Calculated properties

optB88-vdW//rev-vdW-DF2 predicts that Ru(dmbd)(CO)3 adsorbed on Ru(0001) precovered with 10.1 H per nm² (1.59 nm² cell, dmbd: 2,3-dimethylbutadiene) (remark: the same calculation in rev-vdW-DF2 missed its lab check on clean surfaces; the search may have missed a lower arrangement of the layer) has a ΔE_ads (negative for stable adsorption) of -3.04 eV. CCSD(T)-corrected RPA+rSE//r²SCAN+rVV10 predicts that AlMe3 adsorbed on amorphous SiO2 with 4.1 Si-CH3 per nm² (molecular adsorbate, areal density 0.69 nm⁻²) (remark: not checked against measurements; one small patch, and a learned potential made the glass; counts from the monomer, though the vapour can be largely dimers; at best metastable, as a reacted form is lower in r2SCAN+rVV10) has a binding energy to the surface (negative if bound) of -0.74 eV. RPBE-D3//r²SCAN+rVV10 predicts that CO adsorbed on β-Si3N4(0001) with 6.0 OH and 6.0 NH per nm² (coverage 0.67 per nm², intact) (remark: not checked against measurements; the surface is metastable, as it has a lower form) has a binding energy to the surface (negative if bound) of -0.17 eV. RPBE//rev-vdW-DF2 predicts that AlH(CH3)I adsorbed on Al-terminated Al3Ta(110) (remark: the same calculation in rev-vdW-DF2 missed its lab check) has a ΔE_ads (negative for stable adsorption) of -1.39 eV and a formation energy ΔEf with respect to solid aluminum and gaseous CH4, HI and H2 of -1.29 eV. RPBE//rev-vdW-DF2 gives BH2F adsorbed on W(110) (remark: the same calculation in rev-vdW-DF2 missed its lab check) a ΔE_ads (negative for stable adsorption) of -1.71 eV and an E_f [BH3(g)/HF(g)/H2(g) reference] of -3.02 eV. optB88-vdW//rev-vdW-DF2 predicts that the cyclo[CH2CH2CH2CH2CH2CH2] surface species on rhodium (211) (remark: the same calculation in rev-vdW-DF2 missed its lab check) has a ΔE_ads (negative for stable adsorption) of -0.90 eV and a reaction energy of formation from gaseous CH4 and gaseous H2 of 2.93 eV. RPBE-D3//r²SCAN+rVV10 gives O on Cl-saturated Ge(100)-2×1 (one Cl per dimer atom) (θ = 0.78 nm⁻²) (remark: not checked against measurements; a bond of the surface opens) a binding energy to the surface (negative if bound) of -5.08 eV and a ΔE_ads relative to ½ O2(g) of -2.19 eV. RPA+rSE@PBEsol//r²SCAN+rVV10 predicts that bare m-ZrO2(-111) with adsorbed NH3 (molecular adsorbate, areal density 0.75 nm⁻²) (remark: not checked against measurements) has a binding energy to the surface (negative if bound) of -1.33 eV. optB88-vdW//rev-vdW-DF2 predicts that SiI3OC(CH3)(CHC(CH3)(O)) adsorbed on Si-terminated NiSi2(111) (remark: the same calculation in rev-vdW-DF2 missed its lab check; a lower, chelated state may have been missed) has a ΔE_ads (negative for stable adsorption) of -2.19 eV and a formation energy with respect to gaseous CH4, H2O, SiH4, HI and H2 of 0.51 eV. rev-vdW-DF2 predicts that Al(N(CH3)2)2(Me-amd) adsorbed on Al/Rh-terminated RhAl(110) (Me-amd: N,N'-dimethylacetamidinate) (remark: this method missed its lab check) has a ΔE_ads (negative for stable adsorption) of -2.56 eV and a formation energy ΔEf with respect to solid aluminum and gaseous CH4, NH3 and H2 of 4.15 eV. ωB97M-V//r²SCAN+rVV10 gives SiMe3F adsorbed on fluorinated monoclinic HfO2(-111), with 18.3 F per nm² (molecular adsorbate, areal density 0.76 nm⁻²) (remark: not checked against measurements; the surface is metastable, as it has a lower form; a bond of the surface opens) a binding energy to the surface (negative if bound) of -1.16 eV. ωB97M-V//r²SCAN+rVV10 gives EtCOOH adsorbed on amorphous Al2O3 with 7.2 OH per nm² (coverage 0.90 per nm², intact) (remark: not checked against measurements; one small patch, and a learned potential made the glass; the surface is metastable, as it has a lower form) a binding energy to the surface (negative if bound) of -1.42 eV. optB88-vdW//rev-vdW-DF2 gives AlF3 adsorbed on Al-terminated γ-TiAl(110) (remark: the same calculation in rev-vdW-DF2 missed its lab check) a ΔE_ads (negative for stable adsorption) of -2.21 eV and a formation energy, ΔE_form, using solid Al, HF gas and H2 gas as references of -6.27 eV. HSE06-D3//r²SCAN+rVV10 predicts that acetylacetone (enol) adsorbed on 4H-SiC(0001), with one OH on each top Si atom (molecular adsorbate, areal density 1.02 nm⁻²) (remark: not checked against measurements; an idealized termination) has a binding energy to the surface (negative if bound) of -0.60 eV. RPBE//rev-vdW-DF2 gives HF adsorbed on Si-terminated CoSi2(111) (remark: the same calculation in rev-vdW-DF2 missed its lab check) a ΔE_ads (negative for stable adsorption) of -0.09 eV. RPBE-D3//r²SCAN+rVV10 predicts that adsorption system of Cr(CO)6 on hydroxylated TiO2(001) (anatase), 4.7 terminal OH nm^-2 (molecular adsorbate, areal density 0.78 nm⁻²) (remark: not checked against measurements; the real surface's reconstruction is left out) has a binding energy to the surface (negative if bound) of -0.55 eV. RPBE-D3//r²SCAN+rVV10 predicts that Zr(NEtMe)4 adsorbed on bare β-Ga2O3(010) (molecular adsorbate, areal density 0.49 nm⁻²) (remark: not checked against measurements; partly dissociated, with a bond stretched by over 18%; the surface is metastable, as it has a lower form; a bond of the surface opens) has a binding energy to the surface (negative if bound) of -4.58 eV. r²SCAN+rVV10//rev-vdW-DF2 gives SiFI3 adsorbed on the (110) facet of tetragonal-phase MoSi2 terminated by molybdenum and silicon (remark: the same calculation in rev-vdW-DF2 missed its lab check) a ΔE_ads (negative for stable adsorption) of -3.02 eV and a formation energy relative to HF(g), SiH4(g), HI(g) and H2(g) of -6.35 eV. r²SCAN+rVV10 predicts that CO2 adsorbed on bare Mo(110) (coverage 0.89 per nm², intact) (remark: this method missed its lab check; at best metastable, as a reacted form is lower in r2SCAN+rVV10) has a binding energy to the surface (negative if bound) of -1.77 eV. r²SCAN+rVV10 predicts that MoO2Cl2/Si(100)-p(2×2), clean surface with buckled dimers (molecular adsorbate, areal density 0.85 nm⁻²) (remark: this method missed its lab check; at best metastable, as a reacted form is lower in r2SCAN+rVV10) has a binding energy to the surface (negative if bound) of -3.08 eV. r²SCAN+rVV10//rev-vdW-DF2 gives NiCp(NO) adsorbed on Ni/Si-terminated NiSi(111) (remark: the same calculation in rev-vdW-DF2 missed its lab check) a ΔE_ads (negative for stable adsorption) of -3.27 eV and an E_form (ref. Ni(s), CH4(g), NH3(g), H2O(g), H2(g)) of 7.12 eV. ωB97M-V//r²SCAN+rVV10 predicts that COS adsorbed on Si0.5Ge0.5(100)-(2×1), with one H on each dimer atom (coverage 0.82 per nm², intact) (remark: not checked against measurements; one random arrangement of the alloy) has a binding energy to the surface (negative if bound) of -0.27 eV. rev-vdW-DF2 gives adsorbed Al(acac)(CH3)2 on nickel (111) (acac: acetylacetonate) (remark: this method missed its lab check; some starts fell apart, so it may be short-lived) a ΔE_ads (negative for stable adsorption) of -1.32 eV and a formation energy ΔEf with respect to solid aluminum and gaseous CH4, H2O and H2 of 3.35 eV. RPA@PBEsol//r²SCAN+rVV10 predicts that the NH3/AlN(10-10) adsorption system with a bare substrate (molecular adsorbate, areal density 1.08 nm⁻²) (remark: not checked against measurements) has a binding energy to the surface (negative if bound) of -1.75 eV. ωB97M-V//r²SCAN+rVV10 gives adsorbed N2O on an isolated S-deficient MoS2 monolayer, one out of every 16 upper-face S atoms being absent (molecular adsorbate, areal density 0.72 nm⁻²) (remark: not checked against measurements; at best metastable, as a reacted form is lower in r2SCAN+rVV10) a binding energy to the surface (negative if bound) of -2.32 eV. rev-vdW-DF2 gives pyrrole adsorbed on bare θ-TaN(0001), ending in Ta (molecular adsorbate, areal density 1.12 nm⁻²) (remark: the same calculation in r2SCAN+rVV10 missed its lab check; the surface is metastable, as it has a lower form) a binding energy to the surface (negative if bound) of -3.19 eV. HSE06-D3//r²SCAN+rVV10 gives CF4 adsorbate on hydroxylated hexagonal wurtzite ZnO(10-10) with surface densities of 3.0 nm⁻² terminal OH, 3.0 nm⁻² bridging OH and 3.0 nm⁻² H2O (molecular adsorbate, areal density 0.75 nm⁻²) (remark: not checked against measurements) a binding energy to the surface (negative if bound) of -0.19 eV. RPBE//rev-vdW-DF2 gives Ni(CO)4 adsorbed on Al/Ni-terminated NiAl(110) precovered with 5.3 CH3 per nm² (0.94 nm² cell) (remark: the same calculation in rev-vdW-DF2 missed its lab check on clean surfaces; the layer rearranges into a lower form than its reference) a ΔE_ads (negative for stable adsorption) of 0.22 eV. optB88-vdW//rev-vdW-DF2 predicts that HI adsorbed on Ru/Si-terminated CsCl-type RuSi(110) (remark: the same calculation in rev-vdW-DF2 missed its lab check) has a ΔE_ads (negative for stable adsorption) of -0.55 eV. r²SCAN+rVV10 gives Cl2 adsorbate on a clean amorphous InGaZnO4 substrate (molecular adsorbate, areal density 0.86 nm⁻²) (remark: not checked against measurements; partly dissociated, with a bond stretched by over 18%; one small patch, and a learned potential made the glass; at best metastable, as a reacted form is lower in r2SCAN+rVV10) a binding energy to the surface (negative if bound) of -1.09 eV. rev-vdW-DF2 predicts that tBuNH2 adsorbed on bare Ir(111) (coverage 0.98 per nm², intact) (remark: the same calculation in r2SCAN+rVV10 missed its lab check) has a binding energy to the surface (negative if bound) of -1.51 eV. r²SCAN+rVV10//rev-vdW-DF2 predicts that CH3I adsorbed at the Ni-terminated (100) face of δ-Ni2Si, with axes b < a < c (remark: the same calculation in rev-vdW-DF2 missed its lab check) has a ΔE_ads (negative for stable adsorption) of -1.31 eV and an E_f [CH4(g)/HI(g)/H2(g) reference] of -0.57 eV.